First-principles data

Crystal	Space group	Case	Method	Remark	Result
Rh3CuAl2	P4/mmm	-	r²SCAN	-	bulk modulus B 212 GPa
Ho3Ni6Si2	Im-3m	-	r²SCAN	4f levels left out	theoretical E_gap 0.00 eV
Li3BaGe2	C2/m	(20-1) slab	r²SCAN	-	work function 2.24 eV
K2WO4	I4/mmm	(001) surface	r²SCAN	-	ionisation energy 4.20 eV
AlGeO3	P-31m	-	r²SCAN	with most of the surface rearranged	elongation of the equilibrium crystal shape 1; flatness of the equilibrium crystal shape 1.025; area fraction of the dominant facet family in the Wulff shape 37 %; weighted surface energy γ̄ (Wulff shape) 1.49 J/m²; formation energy ΔE_f for a 5 nm crystallite -2.328 eV/atom; ECS sphericity 0.97
Cu2CdS2	P-3m1	-	the study of doping limits (r2SCAN+rVV10, against HSE06's band edges)	-	lowest Fermi level attainable by p-type doping, referenced to the VBM -0.21 eV; n-type dopability limit below the conduction-band minimum (CBM) 0.469 eV
Ti3O4F	C2/m	-	r²SCAN	-	net magnetic moment μ 0.00 μ_B/atom
Sc2PdCu	P4/mmm	-	r²SCAN	-	modulus of rigidity 41 GPa; modulus of elasticity in tension 108 GPa